Simulation summary

NbTa2Fe3 (P4/mmm) by PET-OMat-S (machine-learned potential) -> bulk modulus 199 GPa
C2Sc3 (#166), at 5 GPa by PBEsol -> volume 15 Å³ per atom